Computed values

With r²SCAN, we obtain for the recoil ejection of SiCl(NH2) from the surface of a-Si3N4 with NH2 and NH (reconstructed) + 3.4 HCl nm⁻² (SiCl(NH2) launched as a whole along the outward normal, its Si having 2 bonds to surface N and lying 1.89 Å below the outermost atom, 1.16 nm² surface cell, T = 0 K) (remark: not checked against measurements; a learned potential made the glass) an energy to remove a neutral SiCl(NH2) fragment to infinity without any relaxation of 8.12 eV. With rev-vdW-DF2, we obtain for an adlayer of CH3 on Rh(100) (1.16 nm² cell) (remark: the surface itself rearranges; at best metastable in rev-vdW-DF2; a forced packing, past saturation) an eΦ at an adsorbate coverage of 13.8 per nm² of 4.39 eV and a layer-averaged Bader charge of the adsorbates at a surface density of 13.8 nm⁻² of -0.15 e. With rev-vdW-DF2, we obtain for an ordered monolayer of the amine C12H27N (R-NH2 → RNH2*, R = dodecyl) on bare WC(0001), ending in W (molecules packed at 3.9 per nm², 2 to a cell) a total number of gauche linkages in the tails of 0 per cell, an avg. no. of bonds to substrate of 1 per molecule and an average N–W bond length (molecule–surface) of 2.33 angstrom. Calculations on a Mg-for-Zn substitution complexed with a W-for-In substitution (Mg_{Zn}–W_{In}) in monoclinic GaInO4Zn in P2/m (Ga and Zn ordered in rows, charge +2, spin 1/2, on the In site with 6 O at a mean 2.19 Å, about C1 symmetry, nucleus: Ga with 5 O at 1.85 to 2.11 Å, 3.63 Å from the atom with the most spin) with r²SCAN on HSE06 geometries (remark: sensitive to the k-mesh; the isotropic part lacks core polarization; in a test radical the isotropic part was over 25% off the all-electron value) yield a gallium-69 contact hyperfine constant of 31.9 MHz and an axial hyperfine coupling constant b of ⁶⁹Ga (with A∥ = a + 2b) of 1.44 MHz. Calculations on an intermediate of the gas-phase ligand exchange NiCp(NO) + AlCl3 → NiCl(NO) + AlCpCl2 (singlet, with both the old and the new bonds) with ωB97M-V//ωB97X-D3(BJ) (remark: not checked against measurements; spin-contaminated) yield a ΔH_298 with respect to the isolated reactants of -42.6 kJ mol⁻¹. Calculations on Co on B's site in HfB2 in P6/mmm (rich limits set by the pure elements or spontaneous vacancies, ignoring other compounds) with optB86b-vdW on r²SCAN geometries (remark: not checked against measurements; may not be converged with the cell's size) yield a solution energy of Co under Hf-rich conditions, relative to bulk Co of 1.12 eV and a solution energy of Co under B-rich conditions, relative to bulk Co of 2.69 eV. With PBEsol on r²SCAN geometries, we obtain for Li impurity in cubic RuSi in Pm-3m (rich limits from the elemental reference phases or the onset of spontaneous vacancy formation, neglecting secondary compound phases) (remark: the same calculation in r2SCAN missed its lab check; may not be converged with the cell's size; this route is in doubt) an equilibrium activation energy Q for diffusion via Si vacancies in the Ru-rich limit, measured from its lowest-energy site of 2.65 eV and an equilibrium activation energy Q for diffusion via Si vacancies in the Si-rich limit, measured from its lowest-energy site of 3.57 eV. With B3LYP-D4/C-PCM, we obtain for the aqueous cleavage of the Si-H bond of Si-H on the dimer of a nine-atom cage cut from Si(100) and capped with H (a cluster model of silicon) by OH⁻ with N(CH3)4⁺ (reactants plus 3 explicit H2O, preformed etchant complex conc. 1 M, associative mechanism) (remark: this method missed its lab check) a free-energy increase ΔG at 25 °C between the two states identified by ωB97M-V as setting the barrier of 80.7 kJ mol⁻¹. With RPBE, we obtain for an ordered alloy with Te on 1 of 8 P sites in InP in F-43m (neutral In8P7Te cell of symmetry F-43m, in tension along [111], other stresses relaxed) (remark: not checked against measurements; earlier instabilities weren't tested) an ideal strength in tension (first peak of the true stress vs. strain curve) of 7.19 GPa, an engineering tensile strain at peak stress of 15 % and a change in ideal tensile strength relative to the pure host of -22.6 %. Calculations on splitting of CHCHCH* into co-products C2H2* and CH* on the (100) face of iridium with r²SCAN+rVV10//rev-vdW-DF2 (remark: the same calculation in rev-vdW-DF2 missed its lab check) yield a forward activation barrier from the adsorbed reactant of 0.93 eV. Calculations on an In atom (neighbours O at 2.08, 2.09, 2.11, 2.19 and 2.21 Å; nearest metal Zn at 2.94 Å) in amorphous In-Ga-Zn-O (In:Ga:Zn = 2:1:3) (pristine, quenched model 7) with r²SCAN (remark: not checked against measurements; a learned potential made the glass) yield an initial-state In 1s core-level shift (CLS) from the mean In binding energy in the defect-free film of -0.32 eV. Calculations on H_i near the interfaces of ZrO2 with a SiO2 interlayer on Si(001) (2.7 Å into the amorphous SiO2 from interface 3, the second interface of SiO2 with ZrO2, bonded to 1 O at charge +1, bonded to 1 Si at charge -1, Fermi level at the VBM of Si, against H2 molecules) with r²SCAN (remark: one site in one model; not checked against measurements) yield a defect formation energy in charge state +1 of 0.20 eV and a defect formation energy in charge state -1 of 1.03 eV. Calculations on InN (P63mc) with Sn on 6.25% of the In sites (2.0×10²¹ cm⁻³) (periodic array of neutral dopants, at the undoped r2SCAN lattice) with r²SCAN (remark: not checked against measurements) yield a Δ_SOC(E_F − E_C) for the undoped host with rigid bands at the same electron concentration n of -0.002 eV. With HSE06, we obtain for oxygen-vacancy–sulfur complex near the interface of an amorphous SiO2 film on amorphous InGaZnO4 (z = 6.4 Å into amorphous InGaZnO4, with z = 0 at interface 1) (remark: one site in one model; a nearby site is lower; a lower state of another sort isn't counted; a lower structure may be missing; not checked against measurements) a detachment energy of sulfur as a free atom when the Fermi level lies at the conduction band edge of amorphous InGaZnO4 of 4.33 eV. With LAK on r²SCAN geometries, we obtain for Fd-3m diamond containing 5.5×10²¹ cm⁻³ of substitutional Sb (3.12% of all C sites) (periodic charge-neutral doping, pristine r2SCAN lattice constants, SOC not included) (remark: the same calculation in HSE06 missed its lab check) a computed ΔE_g on doping (host-like band edges) of -0.610 eV. With rev-vdW-DF2//r²SCAN+rVV10, we obtain for the reaction ZnEt2 → ZnEt* + Et* (dissociative adsorption) on clean m-ZrO2(-111) (1.33 nm² supercell) (remark: r2SCAN+rVV10 missed its lab check on barriers; a lower path may exist; the saddle may be that of another motion) an intrinsic activation energy (adsorbed state to transition state) of 0.64 eV, a transition-state energy relative to the separated reactants of -0.51 eV, a backward energy barrier of 0.06 eV and an overall reaction barrier, taken as the largest uphill energy difference from any earlier to any later state of 0.64 eV. Calculations on gaseous GaMePh (name: methyl(phenyl)gallium) with G0W0@ωB97X-D3(BJ)//ωB97X-D3(BJ) (remark: not checked against measurements) yield an E_B of occupied level 1 (numbered from the HOMO, degenerate levels grouped) of 7.2 eV, an E_B of occupied level 2 (numbered from the HOMO, degenerate levels grouped) of 9.2 eV, an E_B of occupied level 3 (numbered from the HOMO, degenerate levels grouped) of 9.5 eV, an E_B of occupied level 4 (numbered from the HOMO, degenerate levels grouped) of 10.0 eV, an E_B of occupied level 5 (numbered from the HOMO, degenerate levels grouped) of 12.1 eV and an E_B of occupied level 6 (numbered from the HOMO, degenerate levels grouped) of 12.3 eV. Calculations on orthorhombic Ir3Li in Imm2 (J ⟂ [100] within the (001) surface plane, single crystal, Fuchs-Sondheimer-type diffuse surfaces with p = 0) with r²SCAN + a Boltzmann size-effect model (remark: not checked against measurements; its bulk resistivity comes from a calculation that missed its lab check) yield an electrical resistivity at T = 295 K for a square cross-section interconnect line with 5 nm width of 42.6 uOhm cm, an electrical resistivity at T = 295 K for a square cross-section interconnect line with 10 nm width of 32.9 uOhm cm and an electrical resistivity at T = 295 K for a square cross-section interconnect line with 20 nm width of 27.8 uOhm cm. With r²SCAN-D4/SMD//B3LYP-D4, we obtain for the aqueous cleavage of the Si-O bond of Si-OH at a bridgehead of the cage Si(OSiH2O)3SiH (a cluster model of SiO2) by OH⁻ (microsolvated by 3 extra waters, 1 mol/L etchant, associative route) (remark: this method missed its lab check; the change with temperature is unreliable) a lg(k/s⁻¹) per bond from Eyring theory at 80 °C and c(etchant) = 1 mol/L of 3.0. With HSE06 on r²SCAN geometries, we obtain for an In atom (bonded to 6 O; 2.93 Å from the defect) at an O vacancy holding two H (charge 0; as two H on metals; the missing O was bonded to 2 In and 1 Ga; nearest metals In at 1.8 Å, Ga at 2.0 Å, In at 2.9 Å, Zn at 3.1 Å and In at 3.3 Å) in amorphous In-Ga-Zn-O (In:Ga:Zn = 3:1:1) (remark: such values missed their lab check, which had only other elements; a learned potential made the glass; includes a lasting rearrangement of the glass) a C_Q (e²qQ/h) of ¹¹⁵In of 164 MHz. Calculations on an O atom (neighbours In at 2.07 Å (which has 5 O), In at 2.15 Å (5 O), In at 2.21 Å (6 O), In at 2.30 Å (6 O)) in amorphous form of In2O3 (pristine structure from quench run 5, 1 eV line broadening, absolute energy scale set by the measured peak of ZnO) with r²SCAN with a full core hole (remark: not checked against measurements; a learned potential made the glass) yield an O K-edge XAS peak cross-section (1st of 3 peaks) of 0.97 Mb, a X-ray absorption cross-section σ at the 2nd of 3 O K-edge peaks of 0.63 Mb and a peak absorption cross section σ_peak at the oxygen K edge (3rd peak out of 3) of 0.65 Mb. With TASK on r²SCAN geometries, we obtain for Pmc21 MgZnO2 doped with 2.6×10^21 cm^-3 F on O sites (6.25% substitution) (ordered alloy, periodic array of neutral dopants, site beside 2 Mg and 2 Zn, at the undoped r2SCAN lattice, site symmetry m, no spin-orbit coupling) (remark: not checked against measurements; another form is close in energy, and other methods may prefer it) a free electrons per dopant of 1. With PBEsol (partly with r²SCAN force constants) + T-matrix and Boltzmann transport, we obtain for N at an interstitial site (N_{i}) in wurtzite BeO (charge state -1, free-carrier scattering neglected, defect concentration 1 × 10²⁰ cm⁻³, directionally averaged) (remark: the same calculation in r2SCAN missed its lab check on dopants that give free carriers; the defect's scattering is probably a little low) a κ_L (300 K, massless defect, IFC perturbation only) of 168 W/m·K. Calculations on the reaction CH3C(CH2)NCCH3* → CH3CNC(CH2)CH2* + H* on Al/Cu-terminated θ-CuAl2(101) with RPBE//rev-vdW-DF2 (remark: not checked against measurements) yield a ΔE_r (each adsorbed species calculated separately) of 0.21 eV. Calculations on an O atom (of a hydroxyl; neighbours Ga at 2.06 Å (which has 6 O), Zn at 2.07 Å (4 O), Ga at 2.25 Å (5 O); H at 0.971 Å; 0.97 Å from the defect) at interstitial H (charge +1; as a hydroxyl; nearest metals Ga at 2.3 Å, Zn at 2.3 Å, Ga at 2.6 Å, Ga at 2.7 Å and Ga at 2.8 Å) in amorphous Ga-Zn oxide (Ga:Zn = 5:1) (1 eV broadening, energy scale calibrated to ZnO's measured peak) with r²SCAN with half a core hole (remark: not checked against measurements; a learned potential made the glass; includes a lasting rearrangement of the glass) yield an O K-edge XAS peak cross-section (1st of 3 peaks) of 1.26 Mb, a X-ray absorption cross-section σ at the 2nd of 3 O K-edge peaks of 1.12 Mb and a peak absorption cross section σ_peak at the oxygen K edge (3rd peak out of 3) of 1.10 Mb. With r²SCAN + transition-state theory with a kT/h prefactor, we obtain for a near-interface Si dangling bond with two Si and one Ge back-bonds at SiO2 on Si-strained Si0.5Ge0.5(001) (0.8 Å into the Si0.5Ge0.5 from interface 2, total charge 0, reaction: Si• + HCl → Si-Cl + H) (remark: one path at one site in one model; a route with other bond changes is lower; the released atom ends up bonded, not free; more than one step, with one saddle converged; not checked against measurements) a log10 of the forward rate constant (s⁻¹) from the ZPE-corrected barrier at 125 °C of 9.2, a log10 of the forward rate constant (s⁻¹) from the ZPE-corrected barrier at 400 °C of 10.9, a log10 k_−1 (k_−1 in s⁻¹, reverse step, ZPE-corrected) at 125 °C of -3.5 and a log10 k_−1 (k_−1 in s⁻¹, reverse step, ZPE-corrected) at 400 °C of 3.4. Calculations on OH* → H* + O* on the Si-terminated HfSi(210) surface (b < c < a setting) with r²SCAN+rVV10//rev-vdW-DF2 (remark: not checked against measurements) yield a ΔE_r (each adsorbed species calculated separately) of -0.77 eV. With PBE0-D3(BJ)/SMD//B3LYP-D4, we obtain for water attack on cluster-modeled SiCN (SiF3-NHSi(CH3)3) with Si-N bond rupture in aqueous solution (3 additional explicit water molecules, pure water, associative mechanism) (remark: this method missed its lab check) a ΔG(separated reactants → reactant complex) at 25 °C of 20.9 kJ mol⁻¹, a G_rel of the 1st TS (forming Si–O bond, 25 °C, zero at separated reactants) of 30.4 kJ mol⁻¹, a relative free energy ΔG of the adduct IM1 at 25 °C (separated reactants taken as zero) of 16.7 kJ mol⁻¹, a Gibbs energy ΔG of the 2nd intermediate (addition complex) relative to the infinitely separated reactants at 25 °C of 22.2 kJ mol⁻¹, a Gibbs energy of the third reaction intermediate (adduct) minus the summed Gibbs energies of the individual reactants at 25 °C of -21.4 kJ mol⁻¹ and a relative free energy of the product complex (PC) at 25 °C, with the sum of the isolated reactants set to zero of -58.9 kJ mol⁻¹. With HISS, we obtain for an Al-for-Ti substitution (Al_{Ti}) in tetragonal O3SrTi in I4/mcm (net spin moment: 1 μB for charge 0, 0 μB for charge -1) (remark: one charge is never the lowest (negative U); depends on the cell's size; may include a distortion of the host itself; from an extrapolated curve; such values missed their lab check) an E_rel (q = 0, from the q = -1 geometry) of 1.29 eV and a dimensionless Huang–Rhys coupling constant S for the defect relaxing in charge state 0 from its charge -1 geometry of 28. Calculations on cleavage through a sheet of Hf on Co sites in the (111) plane of CoSi2 in Fm-3m (fluorite-type structure, 2.05 Hf per nm² or 1 per 4 primitive cells of the plane, neutral cell, cut between atomic planes 1.53 Å apart, with Si outermost on both sides) with r²SCAN (remark: not checked against measurements) yield a change in relaxed ideal work of fracture per Hf atom (energy at the new surface minus that in the bulk, negative if embrittling) of -1.77 eV, a relative shift of the relaxed separation work from the pure-crystal value of -17.3 % and a relaxed W_sep (total for the two surfaces) of 2.78 J m-2. Calculations on O_i point defect near the interface of a-HfO2 on a-In2O3 (depth 2.4 Å in a-HfO2 from interface 1, q = +2: 1 Hf and 2 O neighbours, q = -2: 2 Hf and 2 In neighbours) with r²SCAN (remark: one site in one model; a metastable level in HSE06; the defect moves or rebonds away from this site; the same calculation in HSE06 missed its lab check) yield a 0/-1 CTL referenced to the VBM of amorphous In2O3 of 0.98 eV. With transition-state theory on RPBE, we obtain for a single Al adatom on Co(0001) under 1.5% of biaxial compression (remark: not checked against measurements; only a scale, as the barrier is under 3 kT) a surface-diffusion hop rate per path, lowest-barrier direction, 25 °C of 4.8e+11 s⁻¹, a surface-diffusion hop rate per path, lowest-barrier direction, 100 °C of 6.4e+11 s⁻¹, a surface-diffusion hop rate per path, lowest-barrier direction, 250 °C of 9e+11 s⁻¹ and a surface-diffusion hop rate per path, lowest-barrier direction, 400 °C of 1.1e+12 s⁻¹.